Relaxed structures from a DFT study of Ge on Al's site next to Zn on Al's site in AlN (P63mc)

They can include metastable forms, forms that only their symmetry keeps from distorting, and reference structures, such as a clean host or a free molecule. Many lattices were held, and may come from another functional. Learned potentials proposed many of the starting structures, and made any amorphous part.

A supercell with the defect (78 Al, 1 Ge, 80 N and 1 Zn atoms, charge -1, net moment 1 μB), relaxed in HSE06:
160
Lattice="-12.4285 0 0 6.2142 -5.3817 9.9579 -1.5536 13.4542 0" pbc="T T T"
Al -12.418 1.776 0.009
Al -6.2 1.799 0.005
Al -10.872 4.487 0.003
Al -7.752 4.5 0.006
Al -4.654 4.483 0
Al -1.554 4.473 0.007
Al -12.435 7.169 0.005
Al -9.32 7.189 0.001
Al -6.214 7.187 0.001
Al -3.111 7.162 0.004
Zn -10.906 9.885 0.036
Al -7.782 9.864 0.006
Al -4.661 9.872 0.007
Al -9.363 12.582 0.019
Al -6.228 12.555 0.001
Al -3.081 12.558 0.004
Ge -12.576 12.662 0.058
N -7.764 -0.894 1.918
N -4.658 -0.898 1.902
N -1.541 -0.906 1.912
N -9.318 1.794 1.901
N -6.207 1.792 1.906
N -3.096 1.787 1.902
N 0.014 1.795 1.917
N -10.872 4.485 1.906
N -7.76 4.481 1.907
N -4.654 4.482 1.901
N -1.553 4.479 1.91
N -9.319 7.17 1.907
N -6.211 7.176 1.905
N -3.106 7.17 1.906
N -0.003 7.17 1.913
N -7.764 9.867 1.912
N -4.656 9.867 1.91
N -1.552 9.865 1.907
N -10.835 -0.912 2.049
N -10.871 9.863 2.065
Al -10.865 0.908 2.533
Al -7.764 0.897 2.499
Al -4.653 0.894 2.49
Al -1.539 0.892 2.494
Al -9.32 3.59 2.489
Al -6.205 3.586 2.491
Al -3.104 3.583 2.495
Al 0.004 3.591 2.496
Al -10.875 6.283 2.492
Al -7.768 6.28 2.486
Al -4.659 6.276 2.491
Al -1.553 6.277 2.496
Al -9.321 8.966 2.504
Al -6.213 8.973 2.489
Al -3.102 8.966 2.491
Al 0.006 8.969 2.513
Al -1.551 11.646 2.528
Al -7.765 11.661 2.491
Al -4.657 11.663 2.488
Al -10.837 11.637 2.557
N -6.207 -1.787 4.393
N -3.102 -1.785 4.388
N -0.001 -1.8 4.422
N -7.764 0.901 4.398
N -4.654 0.895 4.389
N -1.547 0.9 4.396
N 1.556 0.909 4.424
N -9.325 3.584 4.385
N -6.204 3.584 4.385
N -3.11 3.588 4.395
N -0.001 3.591 4.397
N -7.768 6.273 4.384
N -4.663 6.278 4.39
N -1.56 6.277 4.398
N 1.549 6.276 4.394
N -9.304 8.958 4.409
N -6.208 8.976 4.39
N -3.102 8.964 4.39
N -0.012 8.958 4.423
N -9.299 -1.787 4.456
Al -7.752 -0.891 5.006
Al -4.656 -0.896 4.985
Al -1.552 -0.893 4.991
Al 1.563 -0.897 4.99
Al -9.314 1.798 4.998
Al -6.207 1.793 4.981
Al -3.105 1.794 4.984
Al -0.001 1.802 4.996
Al -7.765 4.473 4.96
Al -4.662 4.489 4.996
Al -1.556 4.486 4.986
Al 1.554 4.485 4.986
Al -9.324 7.17 4.976
Al -6.218 7.178 4.967
Al -3.113 7.173 4.989
Al -0.006 7.168 4.994
Al -7.767 9.871 4.974
Al -4.648 9.873 4.964
Al -1.555 9.858 5
Al 1.56 9.855 4.973
N -7.773 4.462 6.839
N -6.218 -3.577 6.866
N -3.083 -3.573 6.853
N 0.002 -3.589 6.896
N 3.107 -3.594 6.883
N -7.757 -0.895 6.901
N -4.656 -0.899 6.886
N -1.549 -0.889 6.889
N 1.555 -0.895 6.893
N -6.209 1.783 6.871
N -3.11 1.793 6.876
N -0.001 1.801 6.894
N 3.111 1.791 6.893
N -4.67 4.501 6.894
N -1.555 4.49 6.878
N 1.553 4.484 6.885
N -9.334 7.172 6.868
N -6.241 7.19 6.858
N -3.124 7.177 6.89
N -0.009 7.167 6.897
Al -7.785 6.251 7.414
Al -6.202 8.998 7.415
Al -6.207 -1.796 7.486
Al -3.1 -1.789 7.473
Al 0.003 -1.791 7.476
Al 3.112 -1.798 7.466
Al -7.76 0.898 7.486
Al -4.659 0.9 7.476
Al -1.557 0.907 7.482
Al 1.554 0.899 7.477
Al -6.223 3.579 7.481
Al -3.112 3.594 7.491
Al -0.006 3.598 7.482
Al 3.109 3.588 7.478
Al -4.701 6.303 7.495
Al -1.572 6.278 7.482
Al 1.553 6.277 7.482
Al -3.107 8.972 7.478
Al 0.004 8.966 7.473
Al 3.111 8.967 7.457
N -4.609 -4.338 9.282
N -6.317 3.513 9.333
N -3.029 3.549 9.344
N -7.843 6.17 9.285
N -1.535 -4.459 9.378
N 1.559 -4.486 9.375
N 4.665 -4.485 9.357
N -6.214 -1.797 9.385
N -3.087 -1.76 9.374
N 0.008 -1.791 9.377
N 3.108 -1.802 9.372
N -4.66 0.893 9.375
N -1.544 0.898 9.379
N 1.549 0.892 9.376
N 4.651 0.874 9.382
N 0.007 3.602 9.38
N 3.074 3.564 9.377
N -1.59 6.29 9.383
N 1.549 6.288 9.383
N -4.768 6.464 9.377
Al 3.115 -3.596 9.954
Al -3.07 -3.544 9.955
Al 4.647 4.425 9.955
